Computed values

Within PBEsol+DMFT, ScTi2Co3 in P4/mmm is found to have a largest long-lived d-shell local moment in the paramagnetic state of 0.407 μ_B and an instantaneous d-shell moment (maximum over sites) of 1.620 μ_B.
monoclinic Ga<sub>5</sub>In<sub>3</sub>Sb<sub>9</sub>Ti in Cc (far configuration) was studied in PBEsol+DMFT, where its largest long-lived d-shell local moment in the paramagnetic state equals 1.120 μ_B and its instantaneous d-shell moment (maximum over sites) equals 1.772 μ_B.
The (10-10) facet of hexagonal Al<sub>6</sub>RuSi<sub>2</sub> in P-62m (d<sub>slab</sub> = 5.8 Å) was studied in PBEsol+DMFT, where its largest long-lived d-shell local moment in the paramagnetic state equals 0.071 μ_B, its instantaneous d-shell moment (maximum over sites) equals 1.356 μ_B and its quasiparticle mass enhancement 1/Z equals 1.033.
Within PBEsol+DMFT, D022 InPd<sub>3</sub> is found to have a largest long-lived d-shell local moment in the paramagnetic state of 0.014 μ_B and an instantaneous d-shell moment (maximum over sites) of 0.684 μ_B.
Within PBEsol+DMFT, tetragonal NbTiZn<sub>6</sub> in P4/mmm is found to have a largest long-lived d-shell local moment in the paramagnetic state of 0.435 μ_B, an instantaneous d-shell moment (maximum over sites) of 1.826 μ_B and a quasiparticle mass enhancement 1/Z of 1.254.
A neutral P-on-Cr antisite (PCr) in tetragonal CrPPd<sub>5</sub> in P4/mmm (supercell of 28 atoms) was studied in PBEsol+DMFT, where its largest long-lived d-shell local moment in the paramagnetic state equals 4.416 μ_B and its instantaneous d-shell moment (maximum over sites) equals 4.492 μ_B.
Within PBEsol+DMFT, MnIn2SnO6 in R3 is found to have a largest long-lived d-shell local moment in the paramagnetic state of 4.831 μ_B and an instantaneous d-shell moment (maximum over sites) of 4.848 μ_B.
A Sn atom occupying a Pt lattice site (SnPt) in L12 CrPt<sub>3</sub> in Pm-3m (on 1 of 24 sublattice sites) was studied in PBEsol+DMFT, where its largest long-lived d-shell local moment in the paramagnetic state equals 3.463 μ_B and its instantaneous d-shell moment (maximum over sites) equals 3.717 μ_B.